Calculated properties

| crystal | symmetry | case | theory | result |
|---|---|---|---|---|
| Y5CuS4 | No. 87 | temperature: 300, mass of: Cu, mass: 254.0 | Boltzmann equation in the hybrid HSE06, with Cu's mass set to 254 | mean width of the phonons, as a share of their frequency, at 300 K by the Boltzmann equation in HSE06, with one element's mass changed 0.76 %; share of the lattice thermal conductivity that is tunnelling between modes at 300 K by the Boltzmann equation in HSE06, with one element's mass changed 1.36 %; share of the heat-carrying phonons' scattering that is by four-phonon collisions at 300 K by the Boltzmann equation in HSE06, with one element's mass changed 6.1 %; free path beyond which half of the heat is carried at 300 K by the Boltzmann equation in HSE06, with one element's mass changed 84.3 nm |
| La2SnTe | No. 15 | temperature: 300, mass of: La, mass: 60.0 | Boltzmann equation in the hybrid HSE06, with La's mass set to 60 | mean width of the phonons, as a share of their frequency, at 300 K by the Boltzmann equation in HSE06, with one element's mass changed 0.65 %; share of the heat-carrying phonons' scattering that is by four-phonon collisions at 300 K by the Boltzmann equation in HSE06, with one element's mass changed 7.6 %; free path beyond which half of the heat is carried at 300 K by the Boltzmann equation in HSE06, with one element's mass changed 52.8 nm |
| MgVO3 | No. 63 | temperature: 300, grain: 50, mass of: Mg, mass: 114.8 | Boltzmann equation in the hybrid HSE06, with Mg's mass set to 114.8 | mean width of the phonons, as a share of their frequency, at 300 K by the Boltzmann equation in HSE06, with one element's mass changed 1.89 %; share of the lattice thermal conductivity that is tunnelling between modes at 300 K by the Boltzmann equation in HSE06, with one element's mass changed 2.19 %; share of the heat-carrying phonons' scattering that is by four-phonon collisions at 300 K by the Boltzmann equation in HSE06, with one element's mass changed 11.9 %; free path beyond which half of the heat is carried at 300 K by the Boltzmann equation in HSE06, with one element's mass changed 55.8 nm |
| La3InTe2 | No. 71 | temperature: 300, mass of: In, mass: 127.6 | Boltzmann equation in the hybrid HSE06, with In's mass set to 127.6 | mean width of the phonons, as a share of their frequency, at 300 K by the Boltzmann equation in HSE06, with one element's mass changed 0.57 %; share of the lattice thermal conductivity that is tunnelling between modes at 300 K by the Boltzmann equation in HSE06, with one element's mass changed 1.39 %; share of the heat-carrying phonons' scattering that is by four-phonon collisions at 300 K by the Boltzmann equation in HSE06, with one element's mass changed 11.1 %; free path beyond which half of the heat is carried at 300 K by the Boltzmann equation in HSE06, with one element's mass changed 42.0 nm |
| Y4CuTe3 | Cmmm | temperature: 300, mass of: Cu, mass: 300.0 | Boltzmann equation in the hybrid HSE06, with Cu's mass set to 300 | mean width of the phonons, as a share of their frequency, at 300 K by the Boltzmann equation in HSE06, with one element's mass changed 1.29 %; share of the lattice thermal conductivity that is tunnelling between modes at 300 K by the Boltzmann equation in HSE06, with one element's mass changed 5.04 %; share of the heat-carrying phonons' scattering that is by four-phonon collisions at 300 K by the Boltzmann equation in HSE06, with one element's mass changed 12.7 %; free path beyond which half of the heat is carried at 300 K by the Boltzmann equation in HSE06, with one element's mass changed 17.5 nm |
| Mn(SeO3)2 | No. 14 | temperature: 300, grain: 50, mass of: O, mass: 32.0 | Boltzmann equation in the hybrid HSE06, with O's mass set to 32 | mean width of the phonons, as a share of their frequency, at 300 K by the Boltzmann equation in HSE06, with one element's mass changed 1.11 %; share of the lattice thermal conductivity that is tunnelling between modes at 300 K by the Boltzmann equation in HSE06, with one element's mass changed 3.15 %; share of the heat-carrying phonons' scattering that is by four-phonon collisions at 300 K by the Boltzmann equation in HSE06, with one element's mass changed 8.1 %; free path beyond which half of the heat is carried at 300 K by the Boltzmann equation in HSE06, with one element's mass changed 48.9 nm |
| Sc7Au2Te2 | No. 44 | temperature: 300, mass of: Au, mass: 45.0 | Boltzmann equation in the hybrid HSE06, with Au's mass set to 45 | mean width of the phonons, as a share of their frequency, at 300 K by the Boltzmann equation in HSE06, with one element's mass changed 2.22 %; share of the lattice thermal conductivity that is tunnelling between modes at 300 K by the Boltzmann equation in HSE06, with one element's mass changed 8.31 %; share of the heat-carrying phonons' scattering that is by four-phonon collisions at 300 K by the Boltzmann equation in HSE06, with one element's mass changed 4.5 %; free path beyond which half of the heat is carried at 300 K by the Boltzmann equation in HSE06, with one element's mass changed 28.0 nm |
| Mo2O3 | No. 167 | temperature: 300, mass of: O, mass: 40.0 | Boltzmann equation in the hybrid HSE06, with O's mass set to 40 | mean width of the phonons, as a share of their frequency, at 300 K by the Boltzmann equation in HSE06, with one element's mass changed 0.28 %; share of the lattice thermal conductivity that is tunnelling between modes at 300 K by the Boltzmann equation in HSE06, with one element's mass changed 0.56 %; share of the heat-carrying phonons' scattering that is by four-phonon collisions at 300 K by the Boltzmann equation in HSE06, with one element's mass changed 1.5 %; free path beyond which half of the heat is carried at 300 K by the Boltzmann equation in HSE06, with one element's mass changed 58.7 nm |
| Ho5CuS4 | No. 12 | temperature: 300, mass of: S, mass: 126.0 | Boltzmann equation in the hybrid HSE06, with S's mass set to 126 | mean width of the phonons, as a share of their frequency, at 300 K by the Boltzmann equation in HSE06, with one element's mass changed 0.70 %; share of the lattice thermal conductivity that is tunnelling between modes at 300 K by the Boltzmann equation in HSE06, with one element's mass changed 2.29 %; share of the heat-carrying phonons' scattering that is by four-phonon collisions at 300 K by the Boltzmann equation in HSE06, with one element's mass changed 7.2 %; free path beyond which half of the heat is carried at 300 K by the Boltzmann equation in HSE06, with one element's mass changed 43.5 nm |
| tetragonal spinel CuCr2O4 | - | temperature: 300, grain: 20, mass of: Cu, mass: 24.0 | Boltzmann equation in the hybrid HSE06, with Cu's mass set to 24 | mean width of the phonons, as a share of their frequency, at 300 K by the Boltzmann equation in HSE06, with one element's mass changed 2.56 %; share of the lattice thermal conductivity that is tunnelling between modes at 300 K by the Boltzmann equation in HSE06, with one element's mass changed 5.94 %; share of the heat-carrying phonons' scattering that is by four-phonon collisions at 300 K by the Boltzmann equation in HSE06, with one element's mass changed 6.5 %; free path beyond which half of the heat is carried at 300 K by the Boltzmann equation in HSE06, with one element's mass changed 51.2 nm |
| CoPt3O6 | No. 65 | temperature: 300, mass of: O, mass: 64.0 | Boltzmann equation in the hybrid HSE06, with O's mass set to 64 | mean width of the phonons, as a share of their frequency, at 300 K by the Boltzmann equation in HSE06, with one element's mass changed 0.76 %; share of the lattice thermal conductivity that is tunnelling between modes at 300 K by the Boltzmann equation in HSE06, with one element's mass changed 1.16 %; share of the heat-carrying phonons' scattering that is by four-phonon collisions at 300 K by the Boltzmann equation in HSE06, with one element's mass changed 9.7 %; free path beyond which half of the heat is carried at 300 K by the Boltzmann equation in HSE06, with one element's mass changed 56.5 nm |
| MgNi4O8 | No. 166 | temperature: 300, mass of: Mg, mass: 58.7 | Boltzmann equation in the hybrid HSE06, with Mg's mass set to 58.7 | mean width of the phonons, as a share of their frequency, at 300 K by the Boltzmann equation in HSE06, with one element's mass changed 0.80 %; share of the lattice thermal conductivity that is tunnelling between modes at 300 K by the Boltzmann equation in HSE06, with one element's mass changed 1.56 %; share of the heat-carrying phonons' scattering that is by four-phonon collisions at 300 K by the Boltzmann equation in HSE06, with one element's mass changed 3.8 %; free path beyond which half of the heat is carried at 300 K by the Boltzmann equation in HSE06, with one element's mass changed 67.9 nm |